r2SCAN on HSE06 geometries run on m-hafnium(IV) oxide, complex of lanthanum at the hafnium position and a copper interstitial (La_Hf–Cu_i), charge -1, spin 1/2, about C1 symmetry, nucleus: Hf with 7 O at 2.08 to 2.25 Å and 1 Cu at 2.59 Å, 2.59 Å from the atom with the most spin (remark: hardly checked against measurements for such a metal; this charge is never the stable one; the orbital term is left out, and may be large; the isotropic part lacks core polarization) finished: isotropic hyperfine coupling constant of ¹⁷⁷Hf = 15.9 MHz, dipolar ¹⁷⁷Hf hyperfine coupling constant T (A∥ = a_iso + 2T) = 5.89 MHz